Formula  System  Functional  Remark  Result
Ir(211) with adsorbed CH2C(C)OH  -  optB88-vdW//rev-vdW-DF2  the same calculation in rev-vdW-DF2 missed its lab check  formation energy w.r.t. CH4(g) + H2O(g) + H2(g) 2.65 eV
N on O's site in amorphous InGaZnO4 (cooled at 3 K/ps)  at an O site originally bonded to Zn at 1.97 Å, In at 2.10 Å, In at 2.27 Å, In at 2.45 Å, Fermi level at the conduction band minimum, against ½N2 and ½O2  r²SCAN  a learned potential made the glass; not checked against measurements, and a related check on crystals missed; a single hole may be bound too weakly; one site in one model  E_f (q = 0) 4.49 eV
an N vacancy near the interface of SiO2 on Si3N4  1.8 Å into the amorphous Si3N4 from interface 1, at a site bonded to 3 Si, Fermi level at the VBM of amorphous Si3N4, against N2 molecules  HISS  one site in one model; not checked against measurements  E_f (q = -1) 7.77 eV
substitutional N at the O site in a-InGaZnO with In:Ga:Zn = 2:2:1  parent site O, CN = 3: Ga 1.86 Å, In 2.09 Å, In 2.23 Å, Fermi level: CBM, references: ½N2, ½O2  HISS  a learned potential made the glass; not checked against measurements, and a related check on crystals missed; one site in one model; includes a lasting rearrangement of the glass  E_f (q = +1) 6.32 eV
interstitial F in amorphous In-Ga-Zn oxide (In:Ga:Zn = 2:1:3)  at a site where it rests at charge -1 as a fluoride ion, with F bonded to In at 2.15 Å, In at 2.17 Å, In at 2.62 Å, Fermi level at the conduction band minimum, against ½F2  HSE06  a learned potential made the glass; not checked against measurements; one site in one model  E_f (q = -1) -3.42 eV
Ni(111) with adsorbed SiH  -  r2SCAN+rVV10//rev-vdW-DF2  the same calculation in rev-vdW-DF2 missed its lab check  formation energy relative to SiH4(g) and H2(g) -1.13 eV
near-interfacial V_O in an amorphous HfO2/In2O3 bilayer, both layers amorphous  6.5 Å into a-In2O3 from interface 1, 4 In neighbors, EF = E_VBM(a-In2O3), O2 molecule reference  HISS  one site in one model; a charge may be bound only by the small cell; not checked against measurements  E_f (q = +1) 0.96 eV
Co(0001) with adsorbed CH2CCHC  -  r2SCAN+rVV10//rev-vdW-DF2  the same calculation in rev-vdW-DF2 missed its lab check  formation energy relative to CH4(g) and H2(g) 5.51 eV
N on O's site in amorphous Ga-Zn oxide (Ga:Zn = 1:1)  at an O site originally bonded to Ga at 1.83 Å, Zn at 1.97 Å, Zn at 2.07 Å, Zn at 2.31 Å, Fermi level at the conduction band minimum, against ½N2 and ½O2  HSE06  a learned potential made the glass; not checked against measurements, and a related check on crystals missed; one site in one model  E_f (q = +1) 6.17 eV; E_f (q = -1) 3.56 eV
CH2NC adsorbed on Rh(111)  -  r2SCAN+rVV10//rev-vdW-DF2  the same calculation in rev-vdW-DF2 missed its lab check; the slab's lower magnetic state isn't used  formation energy w.r.t. CH4(g) + NH3(g) + H2(g) 3.16 eV
near-interfacial H_i defect in an a-Hf0.5Zr0.5O2/a-SiO2 stack  host a-Hf0.5Zr0.5O2, depth from interface 1: 4.5 Å, bonded neighbors: 1 O at q = +2, 1 Hf and 1 Zr at q = -2, Fermi level: VBM of a-Hf0.5Zr0.5O2, reservoir: H2 molecules  r²SCAN  one site in one model; its depth differs with its charge; not checked against measurements  E_f (q = -1) 3.41 eV
Ir(C2H4)2 adspecies on the Si-terminated (011) surface of IrSi (cell axes b < a < c)  -  RPBE//rev-vdW-DF2  the same calculation in rev-vdW-DF2 missed its lab check  formation energy relative to Ir(s), CH4(g) and H2(g) 3.88 eV
F_O defect in a-In-Ga-O (In/Ga = 1/1)  mean over sites, Fermi level at the conduction band minimum, against ½F2 and ½O2  HSE06 (relaxed in HSE06)  a learned potential made the glass; not checked against measurements; some sites trap no further electrons; some of its traps are shallow in r2SCAN, and may ionise in a larger cell  E_f (q = -1) 0.83 eV
atomic O adsorbed on Si-terminated CoSi2(111) precovered with 5.4 SiCl per nm²  1.12 nm² cell  RPBE//rev-vdW-DF2  the same calculation in rev-vdW-DF2 missed its lab check on clean surfaces  formation energy relative to H2O(g) and H2(g) 0.26 eV; change in adsorption energy relative to the clean surface (positive = weaker binding) 0.08 eV
Ta(cyclo[CCHCHCHCH]) adsorbed on N-terminated ε-TaN(10-11)  -  optB88-vdW//rev-vdW-DF2  the same calculation in rev-vdW-DF2 missed its lab check  formation energy relative to Ta(s), CH4(g) and H2(g) 4.43 eV
self-trapped holes (a peroxide at charge +2) in amorphous In-Ga-Zn oxide (In:Ga:Zn = 1:4:1)  on atoms within a few Å of an O site at the top of the valence band, originally bonded to Ga at 1.83 Å, Ga at 1.84 Å, Zn at 1.96 Å, Fermi level at the conduction band minimum, against the perfect film  DD-PBE0  a learned potential made the glass; not checked against measurements, and a related check on crystals missed; one site in one model  E_f (q = +2) 4.75 eV